Simulation summary

Calculations on Ba at the Ti position (site 2 of 2) in Ni3Ti-type TiPd₃ (1 in 12) with DFT (PBEsol) yield a substitutional energy of 2.03 eV.

Calculations on a (11-20) slab of Al₂WO₆ (aluminum tungsten oxide) [No. 162] (9.5 Å film) with HSE06 hybrid DFT yield an average nearest-neighbor distance of 1.800 Å, a film thickness (nucleus to nucleus) of 9.068 Å and a smallest interatomic separation of 1.706 Å.

Calculations on La₂Pd₆BSn [No. 12] with r2SCAN meta-GGA yield an a of 10.06 Å, a cell length b of 5.807 Å and a c lattice constant of 7.461 Å.

With r2SCAN+D3(BJ), we obtain for SrI₂ (strontium iodide) [No. 166] an electron effective mass m* of 0.64 m₀.

Calculations on the (110) surface of Hf2TaRu [P4/mmm] (9.1 Å film) with MS1 yield a calculated Eg of 0.00 eV.

With r2SCAN meta-GGA, we obtain for MgZn₂Hg₂Se₂Te₃ [No. 1] an atomic volume of 29.8 A^3/atom.

With PET-OMAD-S (machine-learned potential), we obtain for Zr at the Hf position in HfRuPdGa intermetallic [No. 119] (1 in 8) a substitutional energy of 0.10 eV.

Calculations on Sb₂SnTe₅ [No. 1] with MS-B86bl yield an electron effective mass m* of 0.53 m₀.

With r2SCAN meta-GGA, we obtain for CoSnO₃ (cobalt metastannate) [No. 148] an atomic volume of 11.4 A^3/atom.

Calculations on Sc₆Zn₄CdSi (scandium zinc cadmium silicide) [No. 65] with N12 (remark: doubtful: it includes the strain energy of another functional's geometry) yield a ΔHf of -0.39 eV/atom.

Calculations on the (110) surface of CdSiN2 [I-42d] (13.5 Å film) with r2SCAN meta-GGA yield an electron affinity (EA) of 3.89 eV.

Calculations on a neutral Si vacancy defect in Nb₁₀Si₆C [No. 162] (34-atom cell) with HSE06 hybrid DFT yield a density of electronic states g(E) within roughly 0.4 eV on either side of the Fermi level of 0.374 states/eV per atom.